Computed values

Task: estimate the HISS result for interstitial H atom in the vicinity of the a-HfO2/a-In3GaZn2O8 interface (on the a-HfO2 side, 0.1 Å from interface 2, bonds: 1 O at charge +1, 1 Hf and 1 In at charge -1) (remark: one site in one model; one charge is only metastable; its depth differs with its charge; the same calculation in HSE06 missed its lab check).
Answer: +1/-1 CTL referenced to the VBM of amorphous In3GaZn2O8 3.84 eV

Task: estimate the TASK result for O vacancy with added S near the amorphous Al2O3/amorphous In3GaZn2O8 interface (distance from interface 1 into the amorphous In3GaZn2O8: 0.4 Å) (remark: one site in one model; the glass itself may hold the carrier; includes a wider rearrangement of the stack; the same calculation in HSE06 missed its lab check).
Answer: +2/0 CTL referenced to the VBM of amorphous In3GaZn2O8 0.69 eV